LaMnFeGe₂ in I-4m2, +4.5% strain along [110], no Poisson relaxation; RPBE; density of states within about 0.2 eV of the Fermi level 1.077 states/eV per atom; spin polarisation near the Fermi level -10.68 %; largest spin moment on one atom 2.834 μB
YbPd₂Pb₂ in I4/mmm, at 1.5 gigapascals; PW91 (remark: doubtful: the average over energy may be far from the value at the Fermi level itself, and can even change the other way); density of states within about 0.2 eV of the Fermi level 1.090 states/eV per atom